Calculated properties

ωB97M-V//ωB97X-D3(BJ) gives the gas-phase dissociative ionization e⁻ + Co(acac)3 → Co(acac)2⁺ + acac + 2 e⁻ (acac: acetylacetonato) (remark: not checked against measurements) a thermochemical threshold E$_{th}$(0 K) of 9.57 eV.
r2SCAN+rVV10 predicts that the band of the symmetric N-C stretch of CH3 bonded to N (mixed with the rock of CH3 bonded to N; one mode per cell) at the reacting site after the step O-H* + SiMe2(NMe2)2 → O-SiMe2(NMe2)* + HNMe2 on hydroxylated (101) face of α-cristobalite SiO$_2$ with 4.9 OH nm⁻² present as single silanols (A$_{cell}$ = 1.6 nm²) (remark: the product may have lower forms) has a bond length averaged over the stretching bonds of 1.469 angstrom, a longitudinal Cartesian force constant between the bonded atoms of 18.7 eV/Å² and a relative contribution of the named vibration to the band of 45 %.